Simulation summary

hybrid DFT (HSE06) predicts that In on Si's site next to Zn on Si's site in diamond cubic Si (space group Fd-3m) (charge 0, spin 1/2, about Cs symmetry, nucleus: Si with 3 Si at 2.32 to 2.36 Å and 1 In at 2.54 Å, 4.56 Å from the atom with the most spin, mean of 2 alike) (remark: the cell is far too small for this state; the isotropic part lacks core polarization) has a smallest-magnitude principal value of the ²⁹Si hyperfine tensor of -1.13 MHz, a ²⁹Si A-tensor principal component of second-largest magnitude of -1.19 MHz and a ²⁹Si A-tensor eigenvalue of greatest magnitude of -19.7 MHz.
hybrid DFT (HSE06) predicts that an interstitial Ti atom in β-Si3N4 (charge +1, spin 3/2, about S6 symmetry, nucleus: Si with 4 N at 1.73 to 1.74 Å, 4.53 Å from the atom with the most spin, mean of 6 alike) (remark: the isotropic part lacks core polarization) has a smallest-magnitude principal value of the ²⁹Si hyperfine tensor of -0.39 MHz, a ²⁹Si A-tensor principal component of second-largest magnitude of -0.70 MHz and a ²⁹Si A-tensor eigenvalue of greatest magnitude of -0.87 MHz.
hybrid DFT (HSE06) gives a C-site vacancy in 4H-SiC (4H polytype, charge +1, spin 1/2, on the quasi-cubic site of C, about Cs symmetry, nucleus: Si with 3 C at 1.86 to 1.90 Å, 3.24 Å from the atom with the most spin, mean of 2 alike) (remark: the isotropic part lacks core polarization) a smallest-magnitude principal value of the ²⁹Si hyperfine tensor of -102 MHz, a ²⁹Si A-tensor principal component of second-largest magnitude of -105 MHz and a ²⁹Si A-tensor eigenvalue of greatest magnitude of -151 MHz.
hybrid DFT (HSE06) predicts that an interstitial N atom in α-quartz SiO2 (charge 0, spin 1/2, about C1 symmetry, nucleus: Si with 4 O at 1.61 Å, 4.23 Å from the atom with the most spin) (remark: the isotropic part lacks core polarization) has a smallest-magnitude principal value of the ²⁹Si hyperfine tensor of -0.32 MHz, a ²⁹Si A-tensor principal component of second-largest magnitude of -0.43 MHz and a ²⁹Si A-tensor eigenvalue of greatest magnitude of -0.95 MHz.